formula  symmetry  case  theory  remark  result
Al3Sc  Pm-3m, #221  free-standing 0.72 nm thick (110) film, 5 atomic layers thick, Al-terminated top and bottom, current in the [1-10] direction at 300 K  PBEsol on rescaled r2SCAN geometries  not checked against measurements  Sharvin conductance per unit width 6.13 G₀/nm; ballistic conductance per unit area 0.659 ×10¹⁵ S/m²; per-area ballistic conductance ratio (G/A)/(G/A)_bulk 1.14; conductivity normalised by its bulk value at the same constant τ 0.789
gas-phase dissociation Si(iBu)Cl3⁺ → SiCl3⁺ + iBu  -  -  ωB97M-V//ωB97X-D3(BJ)  not checked against measurements  0 K dissociation energy 1.80 eV
pristine Cu(111)  -  reaction Ru(dmbd)(CO)3 → Ru(dmbd)(CO)2* + CO* (Ru(dmbd)(CO)3 = tricarbonyl(2,3-dimethylbutadiene)ruthenium) at a full inhibitor layer of butanethiol (bound by BuSH → C4H9S* + ½ H2; 6.1 per nm²), less one molecule per cell,, 1.48 nm² supercell, gas pressure 10 Pa  transition-state theory on rev-vdW-DF2//r2SCAN+rVV10  not checked against measurements; a higher saddle may lie on the way; from a constrained structure, not a true saddle; the inhibitors move aside, over an unknown barrier; the product can fall back, so it assumes a further step that takes 1 s; the top may be a constrained point on the way into the layer; with estimated vibrations  log10(net TOF / s⁻¹) at 150 °C, without competing reactions -33.6; log10(net TOF / s⁻¹) at 250 °C, without competing reactions -28.3; log10(net TOF / s⁻¹) at 350 °C, without competing reactions -26.3
La-substituted polar orthorhombic Hf0.5Zr0.5O2 with La on 12.5% of cation sites and 3.12% of the O sites vacant to compensate it  -  no applied stress, random alloy modelled by one Hf14Zr14La4O62 SQS, single-domain, axis convention: 1 the longest axis, 3 parallel to P on the fluorite-referenced branch  LDA  not checked against measurements  stiffness matrix element C11 330 GPa; stiffness matrix element C22 356 GPa; stiffness matrix element C33 378 GPa; stiffness matrix element C23 139 GPa; stiffness matrix element C13 132 GPa; stiffness matrix element C12 137 GPa
gas-phase dissociation MoO2Cl(OMe) → MoO2Cl + OCH3  -  -  CCSD(T)//ωB97X-D3(BJ)  not checked against measurements; some of this molecule's thresholds have a large triples correction  energy required to break the bond at T = 0 K 4.24 eV
CH3CHCH2 adsorbed on Ni-terminated δ-Ni2Si(100) (axes b < a < c)  -  -  rev-vdW-DF2  this method missed its lab check  adsorbate binding energy (negative = attractive) -1.38 eV; reaction energy of formation from gaseous CH4 and gaseous H2 1.45 eV
tetragonal (P42/nmc) ZrO2 with Lu on 12.5% of the cation sites and Ta on 12.5% of the cation sites  -  stress-free, one quasi-random Zr24Lu4Ta4O64 cell  HSE06  not checked against measurements  orientationally averaged ε_∞ 4.66
Si(100)-(2×1), with one H on each dimer atom  -  C atom (in C10H24MoN3; bonded to 3 H and C; one of 6 alike) of the adsorbed product of the step Si-H* + Mo(NtBu)2(NMe2)2 → Si-Mo(NtBu)2(NMe2)* + HNMe2, coverage 0.85 per nm²  r2SCAN ΔSCF on r2SCAN+rVV10 geometries  its lab check passed, but had no case like this; the product may have lower forms  C 1s BE (vs. E_vac of the adsorbate-free surface, one-point calibration to experiment) 289.54 eV
the gas-phase ion-pair formation e⁻ + (SiMeCl2)2 → CH3SiClSiCl2CH3⁺ (rearranged) + Cl⁻ + e⁻  -  parent molecule: 1,1,2,2-tetrachloro-1,2-dimethyldisilane  B2GP-PLYP-D3(BJ)//ωB97X-D3(BJ)  not checked against measurements  E_th (thermochemical, 0 K) 7.96 eV
Li adatom defect in free-standing monolayer MoS2 (2H phase)  -  -  r2SCAN+rVV10+SOC  depends on the cell's size; a carrier spreads over the cell; such values missed their lab check  trap level E_t − E_v (+/0) 1.33 eV; trap depth E_c − E_t (+/0) 0.40 eV; position of the +1/0 defect transition level relative to E_vac -4.80 eV
gaseous Hf(OH)  -  name: hydroxohafnium  ωB97M-V//ωB97X-D3(BJ)  not checked against measurements; an electronic state is unsure; not a one-electron transition, so may not be a spectrum's first strong band; more diffuse functions might bind the anion more; the ion is at best metastable  VDE of the anion -0.07 eV
amorphous In-Ga-Zn-O (In:Ga:Zn = 1:1:2)  -  O atom (bonded to 2 In and 1 Ga; 3.43 Å from the defect) at an O vacancy holding one H (charge -1; as H on metal; the missing O was bonded to 1 In and 2 Zn; nearest metals Zn at 1.6 Å, Zn at 1.9 Å, In at 2.0 Å, Zn at 3.0 Å and Zn at 3.1 Å)  LAK on r2SCAN geometries  such values missed their lab check; a learned potential made the glass; it may ionize in a larger cell; metals trap two of the electrons, and in HSE06 such forms are almost never as stable as charge +1  ¹⁷O quadrupolar coupling constant C_Q 4.11 MHz
reaction Rh(C2H4)2(Cp)* + O* → Rh(cyclo[CCHCHCHCH])(C2H4)2* + OH* on Rh(111)  -  -  r2SCAN+rVV10//rev-vdW-DF2  the same calculation in rev-vdW-DF2 missed its lab check; the slab's lower magnetic state isn't used  energy barrier measured from the isolated adsorbed reactants 1.24 eV
BaIr2In9  P6/mmm, #191  at the r2SCAN equilibrium geometry  PBEsol + Boltzmann transport with a constant mean free path  not checked against measurements  transverse orbital magnetoresistance ratio averaged over three axes for field times mean free path of 100 T nm 1.3 %; transverse orbital magnetoresistance ratio averaged over three axes for field times mean free path of 1000 T nm 44 %; orbital Δρ_∥/ρ_0 averaged over three axes at Bℓ = 100 T·nm 0.57 %; orbital Δρ_∥/ρ_0 averaged over three axes at Bℓ = 1000 T·nm 19 %
perovskite LaLuO3  -  (001) film at 0% biaxial strain, space group Pnma, pseudocubic axes a ≤ b, single domain at 0 K and fixed strain  PBEsol  not checked against measurements  effective out-of-plane k value over ±1 MV/cm 28.6; P_ind normal to the film (E = 1 MV/cm) 2.44 μC cm⁻²; out-of-plane energy storage density at 1 MV/cm 1.22 J/cm³
amorphous In-Ga oxide (In:Ga = 3:1)  -  O atom (neighbours In at 2.01 Å (which has 4 O), In at 2.08 Å (6 O), In at 2.11 Å (5 O)), defect-free, quenched sample 2, 1 eV broadening, energy scale calibrated to ZnO's measured peak  LAK with a full core hole on r2SCAN geometries  such values missed their lab check; a learned potential made the glass  E_onset (O K-edge, σ = 0.25 Mb) 530.75 eV; center of mass of the O K-edge XAS spectrum between 528 and 548 eV 538.46 eV; O K-edge XAS peak position (1st of 5 peaks) 532.9 eV; hν at the 2nd of 5 O K-edge absorption maxima 535.2 eV; O K-edge XANES peak position (peak 3 of 5) 538.9 eV; 4th peak energy in O K-XANES (of 5 peaks) 543.6 eV
the aqueous cleavage of the Si-F bond of SiH3-F by OH⁻  -  3 further explicit waters, etchant at 1 mol/L, associative path  r2SCAN-D4/SMD//B3LYP-D4  this method missed its lab check; no saddle was found, so a constrained structure stands in for it; in ωB97M-V/SMD it lies below a neighboring minimum, so is no barrier from that side  Gibbs energy of activation for TS1 measured from the separated reactants (Si-O formation and H transfer, 25 °C) 28.7 kJ mol⁻¹
GaAs  F-43m, #216  As vacancy at the As core of the 90° Shockley partial, Burgers vector 1/6⟨112⟩, line along ⟨110⟩, glide plane (111), core structure: glide set, with the double-period reconstruction, one defect per 16.0 Å of line  r2SCAN  not checked against measurements; includes the potential of a charged line, which depends on the cell; a neighbour fills the vacancy at the core or in the bulk  -1/-3 charge-state transition energy at the dislocation core, referenced to the bulk valence band edge 0.58 eV
the reaction CH3C(CH3)N* → CH3C(CH2)N* + H* on Co(0001)  -  -  RPBE//rev-vdW-DF2  -  forward barrier E_a,fwd, referenced to the adsorbed reactant 1.10 eV
non-crystalline Al2Sc  -  structure obtained by quenching the liquid  PBEsol  a learned potential made the glass  typical distance from each Sc atom to its closest Sc neighbor 3.22 Å; typical Sc–Al distance (closest Al to each Sc) 2.82 Å; typical distance from each Al atom to its closest Al neighbor 2.63 Å
H12Si108 model of a-Si:H with 10% H  -  one NH3 molecule, in the limiting constriction of one cell, whose centre lies 1.01 Å from the nearest atom of the undistorted network, shortest contact 1.89 Å for N···Si  r2SCAN+rVV10  a learned potential made the glass; bonds of the glass change; for the intact gas, which may also react with the glass; the gas only turns or shifts at the saddle; the barrier is only a lower bound for its path; a lower path may be missing; the top is approximate, as no saddle converged  jump distance 0.3 Å; maximum displacement of any glass atom between the initial and final states of the hop 2.0 Å; single-hop migration barrier from the shallower site (coarser settings) 0.44 eV; ΔE‡ for that one hop from the deeper to the shallower site (coarser settings) 1.24 eV
gas-phase electron-impact dissociative ionization e + ZrF2(NH2) → ZrF(NH2)⁺ + F + 2e  -  -  PBE0-D3(BJ)//ωB97X-D3(BJ)  not checked against measurements  E_th (thermochemical, 0 K) 13.36 eV
polar orthorhombic (Pca21) HfO2 with Yb on 18.8% of the cation sites and compensating vacancies on 4.69% of the O sites  -  stress-free, one quasi-random Hf26Yb6O61 cell, single domain, axis 1 the long one and 3 along the polarization as counted from fluorite  PBEsol  not checked against measurements; the polar phase is strongly distorted; a more distorted form of the stress-free polar phase is lower  stiffness matrix element C11 319 GPa; stiffness matrix element C22 396 GPa; stiffness matrix element C33 388 GPa; stiffness matrix element C23 133 GPa; stiffness matrix element C13 103 GPa; stiffness matrix element C12 130 GPa
magnesium-doped TiO2 anatase (1 Mg in place of titanium and 1 vacant oxygen site in 16 formula units)  -  lowest-energy ordering sampled, stress-free Pm structure  HSE06 on r2SCAN+rVV10 geometries  not checked against measurements  calculated band-gap energy 3.84 eV